Crystal, System, Theory, Remark, Result
fluorinated monoclinic HfO2(-111) surface (18.3 F/nm²), "C atom (bonded to 3 H and C) of intact adsorbed acetic acid, coverage 0.76 per nm²", r²SCAN ΔSCF on r²SCAN+rVV10 geometries, "not checked against measurements; the surface is metastable, as it has a lower form; a bond of the surface opens", "C 1s binding energy shift relative to C bonded to 3 H and C in gas-phase AcOH 0.34 eV; ΔBE_initial-state(C 1s) vs. C bonded to 3 H and C in AcOH(g) 1.34 eV; relaxation contribution to the C 1s chemical shift, referenced to carbon bonded to 3 H and one C in the free AcOH molecule -1.00 eV"
α-cristobalite SiO2(101) slab with single (Q3) silanols at a coverage of 4.9 nm⁻², "C atom (bonded to 3 H and Al; one of 2 alike) of intact adsorbed AlHMe2, coverage 0.61 per nm²", r²SCAN ΔSCF on r²SCAN+rVV10 geometries, not checked against measurements, core-level C 1s binding-energy shift (relative to C bonded to 3 H and Al in gaseous AlHMe2) -1.02 eV; initial-state part of the C 1s shift (relative to C bonded to 3 H and Al in gaseous AlHMe2) -0.27 eV; final-state (screening) part of the C 1s shift (relative to C bonded to 3 H and Al in gaseous AlHMe2) -0.75 eV
pristine RuAl (110) facet, "C atom (bonded to 2 H, N and C; C-N 1.43 Å, C-C 1.51 Å) of intact adsorbed SiH3(NEt2), coverage 1.00 per nm²", RPBE ΔSCF on r²SCAN+rVV10 geometries, "not checked against measurements; at best metastable, as a reacted form is lower", "core-level C 1s binding-energy shift (relative to C bonded to 2 H, N and C in gaseous SiH3(NEt2), after adding the adsorbate-free surface's work function) -1.40 eV"
bare Ru(0001), "C atom (in C9H10O3Ru; bonded to 3 C, and to Ru of the surface) of reacted tricarbonyl(2,3-dimethylbutadiene)ruthenium (split into C8H10O2Ru (on Ru) and CO (on Ru)), coverage 0.99 per nm²", RPBE ΔSCF on r²SCAN+rVV10 geometries, not checked against measurements; other products may be lower, "core-level C 1s binding-energy shift (relative to C bonded to 3 C and Ru in gaseous Ru(dmbd)(CO)3, after adding the adsorbate-free surface's work function) -1.67 eV"